Computed values

Within GFN1-xTB (tight binding), In6As5N [P31m] (-1% biaxial strain in the (10-10) plane) is found to have a minimum optical phonon frequency ω_min at the Γ point (imaginary modes negative) of 12.12 cm⁻¹.
ordered NaIn0.5Ga0.5Se2 [I-4] (at a pressure of 1.5 GPa) was studied in PBE0-1/3, where its minimum optical phonon frequency ω_min at the Γ point (imaginary modes negative) equals 54.17 cm⁻¹.
Within SevenNet-l3i5 (machine-learned potential), NbGe2 [P6222] is found to have a minimum optical phonon frequency ω_min at the Γ point (imaginary modes negative) of 117.0 cm⁻¹.
ordered MgHf0.5Zr0.5Cu2 [P4/mmm] was studied in PET-MAD-S 1.6 (machine-learned potential), where its minimum optical phonon frequency ω_min at the Γ point (imaginary modes negative) equals 57.47 cm⁻¹.